First-principles data

According to RPBE + defect scattering theory, one excess Ir atom in CoSi₂ in Fm-3m, cubic (in a Co site, the original Co pushed off it) (remark: not checked against measurements; less reliable, as a host atom has left its site) has a dilute-limit defect resistivity per at.% of 8.73 μΩ cm per at.%. At the PBEsol + defect scattering theory level, the reconfigured defect derived from N substituting for Al in IrAl₃ in P6₃/mmc, hexagonal (initial position: Al(4f)) (remark: not checked against measurements; the lattice has imaginary phonons in one or more functionals; may not be converged with the cell's size; a host atom left its site as it relaxed; may depend on the cell's size) shows an isotropic average of the dilute-limit defect resistivity per at.% of 67.6 μΩ cm per at.%.